Computed values

AsGa3N4 (space group No. 156); DFT (PBE) (remark: doubtful: the gap is so narrow that the bands may be inverted); m_e*: 0.72 m₀